DFT results

Task: estimate the r²SCAN+rVV10 result for hydroxylated wurtzite ZnO(0001) with 5.6 bridging OH per nm², after adsorbing 3.7 HCl per nm² (1.08 nm² cell) (remark: a rebuilt layer, which a real surface needn't reach; the polar slab has an unscreened field).
Answer: initial mean Bader charge of surface O later bonded to 1 added H -1.25 e, average Bader charge on surface O atoms with 1 added H, after surface modification -1.24 e, starting mean length of the surviving O–Zn back bonds at surface O to which 1 added H will be bonded 2.144 Å and ⟨d(O–Zn)⟩ of the intact back bonds after modification for surface O bonded to 1 of the added H atoms 2.017 Å

Q: What does rev-vdW-DF2 give for the reaction Ti(CH3CH(CH3)O)3(NH)* → Ti(CH3CH(CH3)O)3N* + H* on N/Ti-terminated TiN(100)?
A: The N–H distance in the transition state, breaking bond is 1.42 Å, the TS imaginary mode frequency with a frozen slab (absolute value) is 1451 cm⁻¹, the net Bader charge of the adsorbate at the transition state is -1.00 e and the ZPE(TS) − ZPE(reactant state) is -0.10 eV.

Task: estimate the rev-vdW-DF2 result for Al₁₃Ru₄ (space group C2/m).
Answer: atomic volume 15.3 Å³/atom

Q: What does rev-vdW-DF2//r²SCAN+rVV10 give for the reaction Si2Cl6 → Si(SiCl3)Cl2* + Cl* at a full inhibitor layer of (dimethylamino)trimethylsilane (bound by SiMe3(NMe2) → SiC5H14N* + ½ H2; 2.0 per nm²), less one molecule per cell, on clean W(110) (1.48 nm² cell) (remark: not checked against measurements; an unconfirmed saddle; other bonds change too)?
A: The transition-state energy relative to the separated reactants is -3.85 eV and the change in transition-state energy due to the inhibitor (inhibited − uninhibited, most favorable site on each) is -3.28 eV.

Q: What does PBEsol on HSE06 geometries give for V_Al in wurtzite aluminium nitride (space group P6₃mc) (charge -1, spin 1, about Cs symmetry, nucleus: Al with 4 N at 1.87 to 1.90 Å, 1.87 Å from the atom with the most spin) (remark: the isotropic part lacks core polarization)?
A: The a_iso(²⁷Al) is -9.85 MHz and the b(²⁷Al) = (A∥ − A_iso)/2 is 0.40 MHz.

Q: What does ωB97M-V/C-PCM//B3LYP-D4 give for the aqueous etching reaction in which HF acts with ethanoic acid to split the Si–N bond of Si(NH₂)₂(OH)-NHSiH₃ (a model cluster for Si3N4) (3 further explicit waters, etchant at 1 mol/L, its parts already together, associative path) (remark: this method missed its lab check)?
A: The G_rel of the reactant complex (RC) at 25 °C, with the infinitely separated reactants set to zero is -13.1 kJ/mol, the relative Gibbs energy of TS1 (Si-F formation, 25 °C, separated reactants taken as zero) is 13.3 kJ/mol, the Gibbs free energy of the first intermediate (adduct) relative to the separated reactants at 25 °C is -37.3 kJ/mol, the relative Gibbs energy of the adduct INT2 (25 °C, separated reactants as zero) is -57.1 kJ/mol, the free-energy change at 25 °C on going from the isolated reactants to the third transition state (formation of the Si-O bond) is -24.2 kJ/mol and the Int3 adduct free energy vs. free reactants (25 °C) is -47.6 kJ/mol.

Q: What does r2SCAN give for an O atom (bonded to 2 In and 1 Zn; to 2 In and 2 Zn without the defect; 2.31 Å from the defect) at an O vacancy (charge +2; the missing O was bonded to 2 In and 1 Ga; nearest metals In at 2.1 Å, In at 2.3 Å, Ga at 2.7 Å, Ga at 3.3 Å and Ga at 3.9 Å) in low-density a-InGaZnO₄ (ρ = 4.75 g/cm³) (remark: such values missed their lab check; a learned potential made the glass)?
A: The oxygen-17 quadrupolar coupling C_Q is 3.96 MHz and the electric-field-gradient (EFG) asymmetry η is 0.69.

Q: What does HSE06 give for Be on Al's site in MgAl2O4 spinel (space group Fd-3m) (remark: a lower state may be missing; not checked against measurements)?
A: The emission linewidth at 300 K for electron capture by the 0 charge state is 0.81 eV.